ordered In0.5Ga0.5As, Ga primary knock-on atom (PKA), CuAu ordering of the zinc blende lattice, 4-fold coordinated by As, 144-atom cell, 0 K, [-0.75 1 0.93] recoil 65° away from the closest bond, line 2.0 Å from the In atom 3.6 Å ahead, one 8.29 eV event by HSE06 on r2SCAN geometries (remark: not checked against measurements) → highest potential energy of any trajectory frame, referenced to the ideal crystal 7.40 eV
GaN (P6_3mc, no. 186), N primary knock-on atom (PKA), wurtzite lattice, 4 Ga nearest neighbours, simulation cell of 192 atoms at 0 K, initial velocity at roughly 3° to [000-1] and 3° to the direction towards a bonded neighbour, along a line passing 0.1 Å from the Ga atom 1.9 Å in front, a single 74 eV recoil event by PBEsol on r2SCAN geometries (remark: not checked against measurements; the pseudopotentials are a few % off in the closest collision) → highest potential energy of any trajectory frame, referenced to the ideal crystal 60.33 eV
AlF3, F primary knock-on atom (PKA), 176-atom α-AlF3 supercell at 0 K, knock-on atom bonded to 2 Al, direction [-0.81 -0.19 1 0.1], angle to nearest bond 79°, miss distance 0.8 Å at the F atom 3.3 Å ahead, single MD run after a 35.7 eV kick by RPBE on r2SCAN geometries (remark: not checked against measurements) → highest potential energy of any trajectory frame, referenced to the ideal crystal 23.87 eV
AlAs (F-43m, no. 216), Al primary knock-on atom (PKA), primary knock-on atom with 4 bonds to As, given 29.7 eV of kinetic energy along [-1 0.15 0.55], 46° from head-on with a bonded neighbor, aimed 1.1 Å wide of the As atom 4.6 Å ahead, one 144-atom simulation at 0 K by RPBE on r2SCAN geometries (remark: not checked against measurements) → highest potential energy of any trajectory frame, referenced to the ideal crystal 20.84 eV